First-principles data

According to the RPA on formation and cohesion (on r2SCAN's orbitals), Ti6Si2B (P-62m, #189) (remark: from hcp Ti) has a compound formation energy from RPA total energies of -0.65 eV/atom.
According to the RPA on formation and cohesion (on r2SCAN's orbitals), forsterite (magnesium orthosilicate) has a compound formation energy from RPA total energies of -3.15 eV/atom and a RPA atomization energy per atom of 5.59 eV/atom. In the lab, it shows a formation enthalpy of -3.2189 eV/atom (298 K).